Computed values

Calculations on As1 O10 V3 (#115) with r2SCAN+rVV10 yield an electron density of states mass of 7.4 m_e, an effective density of conduction states at 300 K of 5e+20 per cm³, a distance to the next conduction band of 0.27 eV, a hole mass of 2.0 m_e, a hole density of states mass of 2.1 m_e and an effective density of valence states at 300 K of 7.4e+19 per cm³.
Calculations on C₁₂H₁₂CoS (#5) with r2SCAN+rVV10 yield an electron density of states mass of 6.4 m_e, an effective density of conduction states at 300 K of 4e+20 per cm³, a distance to the next conduction band of 0.00 eV, a hole mass of 9.0 m_e, a hole density of states mass of 11 m_e and an effective density of valence states at 300 K of 8.8e+20 per cm³.
With r2SCAN+U, we obtain for Al1 Co1 Mg14 O16 (#47) an electron density of states mass of 0.37 m_e, an effective density of conduction states at 300 K of 5.7e+18 per cm³, a distance to the next conduction band of its spin of 2.36 eV, a hole mass of 8.1 m_e, a hole density of states mass of 9.2 m_e and an effective density of valence states at 300 K of 7e+20 per cm³.
Calculations on Br4 Cs1 Np1 (#63) with r2SCAN+rVV10 yield an electron density of states mass of 26 m_e, an effective density of conduction states at 300 K of 3.3e+21 per cm³, a distance to the next conduction band of its spin of 0.00 eV, a hole density of states mass of 21 m_e, an effective density of valence states at 300 K of 2.4e+21 per cm³ and a distance to the next valence band of its spin of 0.00 eV.
Calculations on Cl8 Mo2 N1 (#13) with r2SCAN+U+rVV10 yield an electron density of states mass of 9.8 m_e, an effective density of conduction states at 300 K of 7.7e+20 per cm³, a distance to the next conduction band of its spin of 0.00 eV, a hole mass of 20 m_e, a hole density of states mass of 8.2 m_e and an effective density of valence states at 300 K of 5.9e+20 per cm³.
With r2SCAN+U, we obtain for Mn3 O24 P6 Sn2 V1 (#146) an electron density of states mass of 16 m_e, an effective density of conduction states at 300 K of 1.7e+21 per cm³, a distance to the next conduction band of its spin of 0.00 eV, a distance to the conduction bottom of the other spin of 0.85 eV, a hole mass of 12 m_e and a hole density of states mass of 4.2 m_e.
With r2SCAN, we obtain for La2TiPdAs2O2 (P-4m2) an electron density of states mass of 10 m_e, an effective density of conduction states at 300 K of 8.2e+20 per cm³, a distance to the next conduction band of 0.00 eV, a hole mass of 0.76 m_e, a hole density of states mass of 2.7 m_e and an effective density of valence states at 300 K of 1.1e+20 per cm³.
With r2SCAN+rVV10, we obtain for Ba1 Ca1 Se3 Zn1 (#63) an electron density of states mass of 0.50 m_e, an effective density of conduction states at 300 K of 8.8e+18 per cm³, a distance to the next conduction band of 0.30 eV, a hole mass of 0.84 m_e, a hole density of states mass of 1.0 m_e and an effective density of valence states at 300 K of 2.6e+19 per cm³.